Simulation summary

Compound	Method	Result
bilayer with Bi2Se3 on top of In2Se3-oct	HSE06 with a spin-orbit shift	theoretical E_g(In2Se3-oct) 1.504 eV; theoretical E_g(Bi2Se3) 0.792 eV
bilayer with PbI2 on top of SiH	HSE06 with a spin-orbit shift	theoretical E_g(SiH) 2.907 eV; theoretical E_g(PbI2) 2.450 eV
bilayer with SnS on top of PbFI	HSE06 with a spin-orbit shift	theoretical E_g(PbFI) 2.692 eV; theoretical E_g(SnS) 2.126 eV
bilayer with Bi2Te3 on top of ZrNI	HSE06 with a spin-orbit shift	theoretical E_g(ZrNI) 1.168 eV; theoretical E_g(Bi2Te3) 0.439 eV